Computed values

Within PET-MAD-S 1.6 (machine-learned potential), ordered Mg0.5Zn0.5Se in P3m1 is found to have an elastic constant C44 of 17.64 GPa.